Simulation summary

compound & symmetry & functional & absorption cross section per particle volume (C_abs/V) for a small sphere immersed in water, 400 to 700 nm [μm²/μm³] & absorption cross section per particle volume (C_abs/V) for a small sphere immersed in water, 700 to 1350 nm [μm²/μm³] \\
\hline
Th7Os3 & P63mc & r2SCAN meta-GGA & 13 & 3.1 \\
cubic FeIr₃ & Pm-3m, #221 & r2SCAN meta-GGA & 7.2 & 2.1 \\
ZrCoPtZn & F-43m & r2SCAN meta-GGA & 12 & 5.8 \\
hexagonal Sc₂RhAl₃ & P6₃/mmc, #194 & r2SCAN meta-GGA & 17 & 4.7 \\
tetragonal NiCu₂Al₄ & I4/mmm, #139 & r2SCAN meta-GGA & 12 & 6.3 \\
cubic MgSc₆S₈ & Fm-3m, #225 & r2SCAN meta-GGA & 11 & 30 \\
cubic Zr₆Pd₇Ga₁₆ & Fm-3m, #225 & r2SCAN meta-GGA & 13 & 3.7 \\
hexagonal DyPt₄In₄ & P6₃/mmc, #194 & r2SCAN meta-GGA & 21 & 5.7 \\
trigonal BaLaAg₂Sb₂ & P-3m1, #164 & r2SCAN+rVV10 & 14 & 2.5 \\
rhombohedral Y₃Mg₂Cu₇ & R-3m, #166 & r2SCAN meta-GGA & 30 & 4.3 \\
TiV2C3 & C2/m & r2SCAN meta-GGA & 11 & 7.5 \\
tetragonal Ru₅AlSi₄ & P4/mmm, #123 & r2SCAN meta-GGA & 11 & 12 \\
orthorhombic RhPdGe₂ & Pmn2₁, #31 & r2SCAN meta-GGA & 11 & 4.0 \\
orthorhombic MgRu₅Ga₆ & Immm, #71 & r2SCAN meta-GGA & 15 & 4.7 \\
orthorhombic Ti₅Si₂Sb₂ & Cmce, #64 & r2SCAN meta-GGA & 14 & 6.2 \\
tetragonal Ba₂Au₃In₄Sn & P-4m2, #115 & r2SCAN meta-GGA & 19 & 5.7 \\
Pd3BiAs & Immm & r2SCAN meta-GGA & 18 & 4.5 \\
trigonal BaMgPd₂Zn₂ & P-3m1, #164 & r2SCAN meta-GGA & 31 & 3.5 \\
cubic ordered Zr₀.₅Ti₀.₅Co & Fm-3m, #225 & r2SCAN meta-GGA & 10 & 6.6 \\
monoclinic Sr₂GaSn & P2₁/m, #11 & r2SCAN meta-GGA & 14 & 5.2 \\
orthorhombic ordered Zr₀.₂₅Ti₀.₇₅N & Cmmm, #65 & r2SCAN meta-GGA & 48 & 1.5 \\
monoclinic RhIrTe₄ & P2/m, #10 & r2SCAN+rVV10 & 15 & 7.0 \\
tetragonal CaPdAgGe₂ & I-4m2, #119 & r2SCAN meta-GGA & 23 & 8.6 \\
tetragonal Sr₅Au₄Sn & P4/mmm, #123 & r2SCAN meta-GGA & 37 & 6.9 \\